Calculated properties

## nickel metavanadate [#12], element: O, face: (2 0 -1)
r2SCAN+U results
O vacancy formation energy E_vac at the surface: 2.62 eV

## GaAuZn3S5 [#1]
r2SCAN+rVV10 results
formation energy: -0.75 eV per atom

## ZnHgS2(102) slab [#122]
DFT-r2SCAN results
surface energy: 0.37 J/m2

## PbGe7(110) slab [#215]
DFT-r2SCAN results
surface energy: 0.88 J/m2

## ErAsTe [#62]
DFT-HSE06 results
remark: 4f levels left out
calculated min. direct gap: 0.61 eV

## niobium monoxide [#221], face: (1 0 0), rich: O
DFT-r2SCAN results
E_surf of the energetically preferred (100) termination in the O-rich limit: 0.67 J/m2
work function of the energetically preferred (100) termination in the oxygen-rich limit: 3.05 eV

## Ti36Hf12C25 [#162], spin-unpolarized
DFT-r2SCAN results
mass density: 6.80 g/cc
atomization energy per atom: 6.67 eV per atom
N(E_F): 0.63 per eV per atom

## Li2CoTi4O4(PO4)4 [P1]
r2SCAN+U results
formation energy: -2.80 eV per atom

## CaNbO4 [Imma]
DFT-HSE06 results
V/N: 12.4 Å³ per atom

## orthorhombic perovskite neodymium gallate
HSE06 (on a learned potential's structures, which DFT didn't relax again where its forces were small, with any size correction from that potential's own relaxations, and in HSE06's lattice) results
remark: here with no correction for the supercell's size
activation energy for oxygen migration by the vacancy mechanism along the most favourable path, calculated with HSE06: 0.40 eV

## Ce2Ba2O5 [#55]
DFT-r2SCAN results
compression modulus: 77 GPa

## ruarsite (RuAsS) [#14]
DFT-HSE06 results
calculated E_gap: 1.57 eV
observed: optical gap 1.2 eV (arsenopyrite type, 298 K, approximate, diffuse reflectance)

## SnHfY [#139]
DFT-PBEsol results
net spin moment: 0.00 Bohr magnetons per atom

## InBa3N(210) slab [#221]
DFT-r2SCAN results
WF: 2.30 eV

## CoMoSeO6 [P21212]
r2SCAN+U+rVV10 results
V/N: 12.2 Å³ per atom

## Laves phase Ni3Ti2Si(10-13) slab, spin-unpolarized
DFT-PBEsol results
surface energy: 2.52 J/m2